Calculated properties

I/Cu(111) at a coverage of 6.1 atoms/nm², recoil ejection of CuI from the surface, outward-normal kick to the whole CuI group incl. shared ligands, 9 Cu-Cu and 2 I-Cu bonds to the surface, Cu 2.22 Å below the highest atom, 0.66 nm² cell, 0 K, single trajectory at 5.973 eV recoil
functional: r2SCAN molecular dynamics
Δz of CuI at 187.26 fs: 3.51 Å
Δz of CuI at 229.11 fs: 4.07 Å
Δz of CuI at 264.98 fs: 4.51 Å
Δz of CuI at 312.81 fs: 5.04 Å
Δz of CuI at 366.62 fs: 5.53 Å
Δz of CuI at 438.37 fs: 6.00 Å